First-principles data

According to r2SCAN meta-GGA, Ti12CuIn3 (P4/mmm) has a saturation magnetisation μ_0M_s of 0.11 T and a DOS spin polarization at EF of -7 %.
At the r2SCAN meta-GGA level, Ba2Np2O7 (Imma) shows a saturation magnetisation μ_0M_s of 0.25 T.
At the r2SCAN meta-GGA level, Na3YPu2S6 (C2/m) shows a saturation magnetisation μ_0M_s of 0.41 T.
At the r²SCAN+U+rVV10 level, Tl2AgCrI6 (R3) shows a saturation magnetisation μ_0M_s of 0.098 T.